DFT results

Formula, Symmetry, Case, Functional, Remark, Change in work function (Φ − Φ_clean) [eV]
Ru, P63/mmc, "solute Au on the (0001) surface, unreconstructed, with the A step (close-packed, with a square microfacet), on the vicinal (01-19) surface with terraces 10.5 Å wide on average, between A and B steps in turn, one Au per 8.1 Å of step, with Au in place of a top-layer Ru atom at the step's foot", DFT (PBEsol), converged only to about 0.04 eV, 0.00
Ni, Fm-3m, "solute Au on the (111) surface, unreconstructed, with the A step (close-packed, with a square microfacet), on the vicinal (557) surface with terraces 12.0 Å wide, one Au per 7.3 Å of step, with Au attached to the step as an adatom", DFT (PBEsol), converged only to about 0.04 eV, -0.02
Cu, Fm-3m, "solute W on the (111) surface, unreconstructed, with the B step (close-packed, with a triangular microfacet), on the vicinal (332) surface with terraces 11.7 Å wide, one W per 7.6 Å of step, with W as an adatom on the terrace", DFT (PBEsol), converged only to about 0.04 eV, -0.44
Pt, Fm-3m, "adsorbed atomic O on the (111) surface, unreconstructed, with the B step (close-packed, with a triangular microfacet), on the vicinal (332) surface with terraces 12.8 Å wide, one O per 8.3 Å of step, with O at the step, in an fcc hollow, bonded to 2 Pt of the step's edge and 1 Pt of the terrace", DFT (PBEsol), converged only to about 0.04 eV, 0.10